{"compound": "amorphous In-Ga-Zn-O (In:Ga:Zn = 10:1:1)", "system": "In atom (bonded to 4 O; 3.94 Å from the defect) at an O vacancy (charge +2; the missing O was bonded to 3 In and 1 Zn; nearest metals Zn at 2.1 Å, In at 2.2 Å, In at 2.3 Å, In at 2.3 Å and Ga at 3.4 Å)", "method": "r2SCAN", "remark": "such values missed their lab check, which had only other elements; a learned potential made the glass", "quadrupole coupling constant C_Q of ¹¹⁵In [MHz]": -305, "asymmetry parameter η of the electric field gradient tensor": 0.80}
{"compound": "reactant complex of the gas-phase addition Ta((CH3)3CN)(N(CH3)2)3 + NH3 → Ta((CH3)3CNH)(N(CH3)2)3(NH2)", "system": "spin multiplicity 1", "method": "ωB97M-V//ωB97X-D3(BJ)", "remark": "not checked against measurements", "enthalpy relative to the separated reactants at 298 K [kJ mol⁻¹]": -28.1}
{"compound": "SiGe (F-43m) with P on 0.926% of the Si sites (2.2×10²⁰ cm⁻³)", "system": "ordered alloy, periodic array of neutral dopants, at the undoped r2SCAN lattice, no spin-orbit coupling", "method": "r2SCAN", "remark": "the same calculation in HSE06 missed its lab check", "Drude effective mass of the dopant-free host with as many conduction electrons, modelled with rigid bands [m0]": 0.315, "unscreened ħω_p (undoped host, rigid bands, same electron concentration) [eV]": 0.974}
{"compound": "4H-SiC", "space_group": "P63mc", "system": "Al on Si's site, in its lowest form at each charge", "method": "DD-r2SCAN", "remark": "not checked against measurements", "lowest principal elastic dipole moment at charge -1 and EF = Ev (positive sign: defect expands the lattice) [eV]": 4.2, "middle of the three eigenvalues of the elastic dipole P, charge state q = -1, Fermi level pinned at the VBM, P > 0 for expansion [eV]": 4.2, "P1 in the -1 charge state for EF = Ev (elastic dipole principal values ordered P1 ≥ P2 ≥ P3, positive for dilatation of the crystal) [eV]": 8.1}
{"compound": "beta-silicon nitride", "system": "Bi_Si, total magnetization (μB): 1 for q = -2, 0 for q = -3", "method": "DD-r2SCAN + one-dimensional multiphonon theory with HSE06 coupling", "remark": "it has rearranged away from the named sites; one vibration describes it poorly; the repulsion is overstated; depends on where the coupling is taken; such values missed their lab check badly, and real capture can be far faster", "direct multiphonon electron capture cross-section at 300 K, charge state -2 [cm²]": 7.7e-20}
{"compound": "O_i in the Mo(110)-electrode/amorphous SiO2/Mo(110)-electrode stack with 1.8 nm⁻² of excess O", "system": "distance 7.3 Å to the electrode's outermost atomic plane, interface 1, in the a-SiO2 layer, 8.9×10¹³ cm⁻²", "method": "r2SCAN", "remark": "one site in one model; includes another atom's leaving its site; only metastable here; a level is partly filled, so the charge isn't a whole one", "number of electrons transferred from the defect to the electrode (Bader)": -0.52, "net Bader charge of the O atom [e]": -1.15}
{"compound": "gallium zinc oxide (amorphous, 2 Ga per 1 Zn)", "system": "O atom (bonded to 3 Ga and 1 Zn; to 2 Ga and 1 Zn without the defect; 2.88 Å from the defect) at an O vacancy holding one H (charge +1; as H on metal; the missing O was bonded to 2 Ga and 1 Zn; nearest metals Ga at 1.8 Å, Zn at 2.0 Å, Ga at 2.5 Å, Zn at 3.1 Å and Ga at 3.3 Å)", "method": "LAK on r2SCAN geometries", "remark": "such values missed their lab check; a learned potential made the glass", "oxygen-17 quadrupolar coupling C_Q [MHz]": -2.25}
{"compound": "indium gallium oxide (amorphous, 1 In per 1 Ga)", "system": "O atom (bonded to 4 In; 3.39 Å from the defect) at an O vacancy (charge +2; the missing O was bonded to 2 In and 1 Ga; nearest metals In at 2.1 Å, Ga at 2.5 Å, In at 2.6 Å, In at 3.2 Å and In at 3.3 Å)", "method": "LAK on r2SCAN geometries", "remark": "such values missed their lab check; a learned potential made the glass; includes a lasting rearrangement of the glass", "oxygen-17 quadrupolar coupling C_Q [MHz]": 2.19}
{"compound": "CHC(CF3)O* → CF3CO* + CH* on Ir(211)", "method": "harmonic transition-state theory on RPBE//rev-vdW-DF2", "200 °C forward rate constant, log10(k/s⁻¹)": 2.9, "300 °C forward rate constant, log10(k/s⁻¹)": 4.7, "400 °C forward rate constant, log10(k/s⁻¹)": 5.9, "log10 of the site-normalized backward rate constant in s⁻¹ at unit coverages, 300 °C": -0.7}
{"compound": "amorphous InGaZnO4 of low density (5.53 g/cm³)", "system": "O atom (neighbours In at 2.09 Å (which has 5 O), In at 2.14 Å (4 O), In at 2.21 Å (5 O), In at 2.21 Å (6 O)), defect-free, quenched sample 7", "method": "r2SCAN", "remark": "not checked against measurements; a learned potential made the glass", "O 1s XPS binding energy shift (initial-state approximation) referenced to the mean of all O sites in the defect-free film [eV]": 0.08}
{"compound": "methylated a-SiO2 (SiOCH model) with 2.8 Si-CH3 and 1.4 OH per nm²", "system": "MoO2Br2 adsorbed, supercell area 1.45 nm², p_gas = 10 Pa", "method": "transition-state theory on rev-vdW-DF2//r2SCAN+rVV10", "remark": "not checked against measurements; one patch of a glass that a learned potential made; the slab may have a lower form", "log10 of the equilibrium fractional coverage by the intact molecule at 250 °C, ignoring reactions": -8.4}
{"compound": "Si at the (20-21)[1-210] symmetric tilt grain boundary in hcp Ru", "system": "substituting for Ru, 4.18 solute atoms per nm²", "method": "r2SCAN", "shortest silicon-ruthenium distance [Å]": 2.36, "minimum Si-Si internuclear distance [Å]": 2.70, "QTAIM (Bader) atomic charge of the Si solute [e]": 0.58, "normal expansion relative to the clean grain boundary [Å]": -0.09}